DFT results

Task: estimate the MS2 result for Pd$_{2}$Al$_{3}$Sn [Pn$\bar{3}$m] (remark: doubtful: it includes the strain energy of another functional's geometry).
Answer: ΔH$_{mix}$ relative to PdAl$_{2}$ (Fm$\bar{3}$m) and PdSn$_{2}$ (Fm$\bar{3}$m) 4.272 meV/atom